Calculations on HfSeTe (P3m1) (+2.4% uniaxial strain along [11-20]) with r2SCAN+D3(BJ) yield a lowest Γ-point phonon frequency excluding acoustic modes (imaginary reported as negative) of 16.34 cm^-1. Calculations on FeCo2AlC (P4/mmm) (+2% biaxial strain in the (100) plane, other dimensions held) with DFT-PBEsol yield a lowest Γ-point phonon frequency excluding acoustic modes (imaginary reported as negative) of 164.8 cm^-1.